Simulation summary

Crystal	System	Theory	Remark	Result
an O vacancy with added H near the interface of monoclinic HfO2(001) on amorphous SiO2	5.9 Å into the monoclinic HfO2 from interface 1	HSE	one site in one model; shallow levels aren't counted; the passivant doesn't stay bonded at the defect; includes a wider rearrangement of the stack; its depth differs with its charge	equilibrium defect charge state for EF at the monoclinic HfO2 VBM 3 e; lowest-energy charge state with EF at the CBM of monoclinic HfO2 -1 e
clean InP(110)	reaction Si2H6(g) → SiH3* + SiH3* (dissociative adsorption; SiH3 goes to the In atom and SiH3 to the P atom) at two bonded surface atoms (bare In and bare P), 1.47 nm² cell	HSE06-D3(BJ)//r²SCAN+rVV10	its k-points omit Γ, so the gap may be too wide	calculated band gap of the thin slab before the reaction step (surface states included) 2.37 eV; top of the slab's occupied states referenced to vacuum before the step -5.83 eV; position of the initial slab's lowest empty electronic state relative to E_vac -3.46 eV; calculated gap between the highest occupied and lowest unoccupied levels of the reacted thin slab (surface states included, any gaseous product removed) 2.44 eV; highest occupied orbital energy E_HOMO of the reacted slab (vacuum level at zero, any gaseous product desorbed) -5.84 eV; slab ε_LUMO referenced to the vacuum level (after the step, any evolved gas removed) -3.39 eV
COOH adsorbed on Mo(321) precovered with 6.3 Br per nm²	1.11 nm² cell	rev-vdW-DF2	-	minimum adsorbate–surface O–Mo distance 2.15 Å; minimum adsorbate–surface C–Mo distance 2.14 Å; r_max(O–C), adsorbate-internal bonds 1.35 Å; O–H bond length in the adsorbate 0.99 Å
Si dangling bond backed by O_2Ge in the interface region of SiO2 on the Ge(001) substrate	at a depth of 1.1 Å in amorphous SiO2 from interface 2	r²SCAN	one site in one model; a nearby site is lower; a lower state of another sort isn't counted; the same calculation in HSE06 missed its lab check	effective U for charge state 0 -0.35 eV
reaction Rh(MeCp)(chd)* → Rh(cyclo[C(CH2)CHCHCHCH])(chd)* + H* on Rh(111) precovered with 7.6 CO per nm²	1.57 nm² cell, chd: 1,3-cyclohexadiene	rev-vdW-DF2	this method missed its lab check on clean surfaces' barriers	intrinsic activation energy of the surface step, from the adsorbed reactant 0.34 eV; ΔETS relative to the clean surface (gas-phase reference for both) -0.75 eV
P-doped Σ11 (332)[1-10] symmetric tilt grain boundary in fcc Cu	solute swapped for a Cu atom 0.6 Å from the plane of the boundary, one per 1.20 nm² of boundary area	r²SCAN	this method missed its lab check	ΔE_seg (bulk Cu substitutional reference, negative = exothermic segregation) -0.57 eV
reaction C2H2* → 2 CH* on Al-terminated θ-CuAl2(001) precovered with 5.5 N per nm²	surface cell area 1.46 nm²	harmonic transition-state theory on optB88-vdW//rev-vdW-DF2	the same calculation in rev-vdW-DF2 missed its lab check on clean surfaces' barriers; the surface itself rearranges; the layer rearranges into a higher form than its reference, and a lower one may exist; an adsorbed state may be short-lived; the barrier may be too high, as the path starts above the reactants' lowest state	decadic logarithm of the forward rate coefficient in s⁻¹ at 200 °C 2.2; decadic logarithm of the forward rate coefficient in s⁻¹ at 300 °C 4.0; decadic logarithm of the forward rate coefficient in s⁻¹ at 400 °C 5.4
bixbyite Y2O3	iron-for-yttrium substitution (Fe(Y)), 6-coordinate Y site, mean Y–O bond length 2.28 Å, spin-only moments 3 μB (charge +2) and 4 μB (charge +1)	HISS	-	mass-weighted structural difference ΔQ = (Σ mi ΔR_i²)^½ between charge states +2 and +1 2.47 amu^½ Å; maximum displacement of any atom between the q = +2 and q = +1 geometries 0.32 Å
the gas-phase protolysis MoO2F2 + HN(CH3)2 → MoO2(N(CH3)2)F + HF	-	ωB97X-D3(BJ)	-	length of the reacting Mo–F bond in the first reactant 1.84 Å; Mo–F Mayer bond order in the first reactant (reacting bond) 0.82; Mo Hirshfeld charge (first reactant) 1.10 e; length of the hydrogen–nitrogen bond that reacts in the second reactant 1.01 Å; Mayer's bond order for the reacting hydrogen-nitrogen bond in the second-listed reactant 0.98
A-type La2O3	bismuth-for-lanthanum substitution (Bi(La)), q = +1, S = 1/2, approximately C_3v symmetry	DD-PBE0 on HSE06 geometries	this charge is never the stable one	summed spin population Σρ(Bi) 0.19 electrons; summed spin population Σρ(La) 0.00 electrons; summed spin population Σρ(O) 0.80 electrons
zircon (ZrSiO4)	tin-for-silicon substitution (Sn(Si))	HSE	this charge state isn't settled	minimum Sn–O interatomic distance in charge state +4 1.90 Å; off-centre displacement of the Sn atom at charge +4 1.76 Å; minimum Sn–O interatomic distance in charge state +3 1.88 Å; off-centre displacement of the Sn atom at charge +3 1.46 Å; minimum Sn–O interatomic distance in charge state 0 1.87 Å; off-centre displacement of the Sn atom at charge 0 0.00 Å
bare (0001) surface of α-Al2O3	Cl atom (bonded to Al of the surface) of reacted WCl6 (split into Cl5OW (with O from the slab, on Al) and Cl (on Al)), surface coverage 0.73 nm⁻²	r²SCAN on r²SCAN+rVV10 geometries	other products may be lower	ground-state q_Bader(Cl) -0.80 e; Bader charge on core-ionised Cl, counting the hole's positive charge 0.02 e; Bader electrons gained by the adsorbate upon core-hole creation (overestimates the charge transfer) 0.16
(01-12) InF3 surface	ligand transfer F* + Ga(CH3)3 → CH3* + GaF(CH3)2, which hands CH3 to a top In atom (originally bonded to 6 F), 1.17 nm² surface cell	rev-vdW-DF2//r²SCAN+rVV10	not checked against measurements	energy of the separated products relative to the separated reactants -0.01 eV; reaction energy from the separated reactants to the adsorbed products, before desorption -1.26 eV; E_des(product) 1.25 eV
Si-Si oxidation in the SiH2(SiH3)-SiH3 silicon cluster model by H2O2(aq)	4 more waters included explicitly, 1 mol dm⁻³ etchant, oxidation proceeds stepwise	LC-ωPBE-D3(BJ)/SMD//B3LYP-D4	this method missed its lab check; the change with temperature is unreliable	log₁₀(k_TST/s⁻¹) per bond (80 °C, [etchant] = 1 M) -8.5
amorphous In2O3	In atom (neighbours O at 2.05, 2.06, 2.19 and 2.48 Å; H at 1.82 Å; nearest metal In at 3.14 Å; 1.82 Å from the defect) at an O vacancy holding two H (charge +2; as one H on metal and a hydroxyl; the missing O was bonded to 4 In; nearest metals In at 2.0 Å, In at 2.3 Å, In at 2.4 Å, In at 2.9 Å and In at 4.0 Å)	r²SCAN	such values missed their lab check, which had only other elements; a learned potential made the glass	¹¹⁵In nuclear quadrupole coupling constant (C_Q) -285 MHz; EFG tensor asymmetry 0.47
amorphous InGaO_x (In/Ga = 1/2)	Ga atom (bonded to 4 O; 3.63 Å from the defect) at interstitial H (charge -1; as a hydroxyl; nearest metals Ga at 2.4 Å, In at 2.7 Å, Ga at 2.8 Å, Ga at 3.1 Å and Ga at 3.2 Å)	r²SCAN	such values missed their lab check; a learned potential made the glass; metals trap two of the electrons, and in HSE06 such forms are almost never as stable as charge +1; includes a lasting rearrangement of the glass	⁷¹Ga quadrupole coupling C_Q (eQV_zz/h) -19.9 MHz; EFG tensor asymmetry 0.40